Computed values

According to PET-OMAD-S (machine-learned potential), Zr$_3$Al intermetallic (Pm-3n) has a VRH shear modulus G of 38.57 GPa, a VRH-averaged elastic modulus E of 101.6 GPa, a C11 of 175.0 GPa, a C12 of 51.88 GPa, a C44 of 27.94 GPa and a Poisson's ratio from the Hill-averaged bulk and shear moduli of 0.318. When Zr3Al (L1_2, Pm-3m) is measured, the Young's modulus is 135 GPa.
According to PBEsol, Bi$_4$NO$_4$Br (C2/m) (-4.5% uniaxial strain parallel to [010]) has a cell length a of 11.96 Å, a unit-cell edge length b of 3.434 Å, a c lattice constant of 8.684 Å, a crystal density of 9.391 g/cc, an average nearest-neighbor distance of 2.293 Å and a minimum distance from O to its nearest neighbors of 2.168 Å.
According to r2SCAN, GeSi$_2$O$_6$ (C222) (under biaxial strain of +1.2% in the (100) plane) has a cell length a of 5.058 Å, a unit-cell edge length b of 9.124 Å, a c lattice constant of 5.717 Å, a crystal density of 2.829 g/cc, an average nearest-neighbor distance of 1.625 Å and a minimum distance from O to its nearest neighbors of 1.608 Å.
According to r2SCAN, Co$_7$AuIn$_4$ intermetallic (P2/m) has an enthalpy of formation of 0.20 eV/atom.
At the PBE+rVV10L level, HgHF (F-43m) shows a hole effective mass (harmonic mean over directions) of 0.839 m_e.
At the PBE level, the hafnium zirconium titanium oxide Hf$_2$ZrTiO$_8$ (Cm) (+1.5% uniaxial strain parallel to [001]) shows a hole effective mass (harmonic mean over directions) of 2.868 m_e.
At the HSEsol level, orthorhombic perovskite barium titanate (+3% uniaxial strain parallel to [010]) shows a calculated band gap E$_g$ of 3.99 eV. Experiment gives unstrained BaTiO3 (P4mm) a band gap of 3.25 eV.
At the revPBE level, the scandium silver titanium nitride Sc$_2$AgTiN$_4$ (P-6m2) shows a density of states N(E) averaged over approximately E$_F$ ± 0.2 eV of 0.197 states/eV per atom.